Calculated properties

Compound  Symmetry  Case  Theory  Result
TaV  Cmmm  (100) surface, 8.0 Å film  DFT-PBE  mean distance to the nearest neighbour 2.618 Å; distance between the film's outermost nuclei 6.199 Å; shortest distance between two atoms 2.553 Å
TaS  P-6m2  (11-20) slab, thickness t = 6.5 Å  DFT-PBE  mean distance to the nearest neighbour 2.462 Å; distance between the film's outermost nuclei 5.276 Å; shortest distance between two atoms 2.409 Å
AlV2C MAX phase  P6_3/mmc  (10-10) slab, thickness t = 12.6 Å  DFT-PBE  mean distance to the nearest neighbour 2.173 Å; distance between the film's outermost nuclei 11.61 Å; shortest distance between two atoms 1.950 Å
NiPdGeSi  Pmn2_1  (100) slab, thickness t = 10.0 Å  DFT-PBE  mean distance to the nearest neighbour 2.358 Å; distance between the film's outermost nuclei 8.488 Å; shortest distance between two atoms 2.214 Å
Ca2N  -  (11-20) film, about 9 Å thick, with Sr for the outermost Ca  DFT-PBEsol  mean distance to the nearest neighbour 2.313 Å; height between the outermost atoms 7.439 Å; distance from a replaced site to the nearest atom of the rest of the film 2.313 Å
ZrTiSn2  Pmn21  (100) surface, 4.2 Å film  DFT-PBEsol  mean distance to the nearest neighbour 2.807 Å; distance between the film's outermost nuclei 2.882 Å; shortest distance between two atoms 2.749 Å
NiCoSi  Pnma  (010) slab, thickness t = 3.6 Å  DFT-PBEsol  mean distance to the nearest neighbour 2.301 Å; distance between the film's outermost nuclei 2.329 Å; shortest distance between two atoms 2.255 Å
In  -  slab model of the (001) surface, ca. 12 Å thick, outermost indium exchanged for magnesium  DFT-PBE  mean distance to the nearest neighbour 3.100 Å; height between the outermost atoms 8.524 Å; distance from a replaced site to the nearest atom of the rest of the film 3.028 Å